DFT results

r²SCAN-D4//ωB97X-D3(BJ) gives gaseous ReO2H (name: hydridodioxorhenium) (remark: not checked against measurements; a ground state's spin is unsure) an adiabatic ionization energy of 9.26 eV, a vertical electron affinity of 2.31 eV and an adiabatic electron affinity of 2.39 eV.